Simulation summary

r²SCAN+rVV10 shifted to the HSE06 gap gives Cs$_{4}$OBr$_{2}$ (No. 139) a refractive index at long wavelengths of 1.67, an electronic permittivity of 2.78, a refractive index at 589 nm of 1.70, a birefringence at long wavelengths of 0.053, a birefringence at 589 nm of 0.076 and an onset of direct absorption at 1 per μm of 3.56 eV. r²SCAN+rVV10 shifted to the HSE06 gap predicts that RbNaCe$_{2}$S$_{4}$ (No. 74) has a refractive index at long wavelengths of 2.04, an electronic permittivity of 4.17, a refractive index at 589 nm of 2.11, a birefringence at long wavelengths of 0.007, a birefringence at 589 nm of 0.009 and an onset of direct absorption at 1 per μm of 2.63 eV. r²SCAN+rVV10 shifted to the HSE06 gap gives TlCaVS$_{4}$ (No. 11) a refractive index at long wavelengths of 2.58, an electronic permittivity of 6.68, a refractive index at 589 nm of 2.89, a birefringence at long wavelengths of 0.030, a birefringence at 589 nm of 0.108 and an onset of direct absorption at 1 per μm of 2.60 eV. r²SCAN+U shifted to the HSE06 gap gives Fr$_{2}$TlMo$_{3}$F$_{12}$ (No. 166) a refractive index at long wavelengths of 1.64, an electronic permittivity of 2.69, a refractive index at 589 nm of 1.66, a birefringence at long wavelengths of 0.038, a birefringence at 589 nm of 0.041 and a Abbe number of 39. r²SCAN shifted to the HSE06 gap gives calcium magnesium silicide (No. 129) a refractive index at long wavelengths of 3.91, an electronic permittivity of 15.3, a refractive index at 589 nm of 5.42, a birefringence at long wavelengths of 0.185, a birefringence at 589 nm of 0.345 and an onset of direct absorption at 1 per μm of 0.57 eV. r²SCAN shifted to the HSE06 gap predicts that monoclinic samarium oxymolybdate has a refractive index at long wavelengths of 2.13, an electronic permittivity of 4.54, a refractive index at 589 nm of 2.19, a birefringence at long wavelengths of 0.094, a birefringence at 589 nm of 0.108 and a Abbe number of 25. r²SCAN+rVV10 shifted to the HSE06 gap gives AgCd$_{2}$InSe$_{4}$ (No. 121) a refractive index at long wavelengths of 2.61, an electronic permittivity of 6.80, a refractive index at 589 nm of 2.77, a birefringence at long wavelengths of 0.012, a birefringence at 589 nm of 0.073 and an onset of direct absorption at 1 per μm of 1.28 eV. r²SCAN shifted to the HSE06 gap predicts that Rb$_{2}$Cd$_{2}$O$_{3}$ (No. 14) has a refractive index at long wavelengths of 1.96, an electronic permittivity of 3.86, a refractive index at 589 nm of 2.27, a birefringence at long wavelengths of 0.040, a birefringence at 589 nm of 0.125 and an onset of direct absorption at 1 per μm of 2.00 eV.